Ti7VCN7 [R3m], As substituting for N (site 5 of 7), 14.3% As
functional: r²SCAN
length of lattice vector a: 3.022 angstrom
c: 62.23 angstrom
avg. dopant–NN distance (6 neighbors): 2.641 angstrom
volume change per atom: 8.554 %

LaTaO4 [Cmc21], Cu substituting for Ta, 1 in 4
functional: r²SCAN
ΔE_sub: 12.25 eV

KFeCr2O8 [C2/m, monoclinic]
functional: PBEsol+DMFT
remark: not the ground state
largest screened d-shell local moment in the paramagnetic phase: 4.539 μ_B
maximum short-time (τ = 0) d-shell moment: 4.590 μ_B

Sn3Ge3Se3STe2 [Cm]
functional: PET-OMat-S (machine-learned potential)
volume per atom: 27.4 A^3/atom

orthorhombic GdNiO3
functional: HISS
calculated energy gap: 0.00 eV

Y2Pt [Pnma, orthorhombic], (0 0 1) face, 13.1-Å-thick slab
functional: r²SCAN
mean density of states in a window of roughly ±0.4 eV centred on E_F: 0.921 states/eV per atom

ordered Mg0.5Zn0.5Se [Pm, monoclinic]
functional: DFT-LDA
calculated energy gap: 1.60 eV

TlCuSe [P4/nmm], sheet, 1 layer
functional: r2SCAN+rVV10
electron affinity: 2.39 eV

In3CuAl3Ge2 [P-62m, hexagonal]
functional: GGA-PBEsol
mean density of states in a window of roughly ±0.4 eV centred on E_F: 0.382 states/eV per atom

KAg3Te2 [C2/m, monoclinic]
functional: HSE
calculated energy gap: 0.96 eV

rock-salt AgCl [Fm-3m, cubic], Co incorporated on the Ag sublattice, 1/16 substitution
functional: r²SCAN
length of lattice vector a: 5.520 angstrom
avg. dopant–NN distance (6 neighbors): 2.547 angstrom
volume change per atom: -1.316 %

InSn3Bi [P2_1/m, monoclinic]
functional: r²SCAN
remark: doubtful: it includes the strain energy of another functional's geometry
heat of formation: 0.19 eV/atom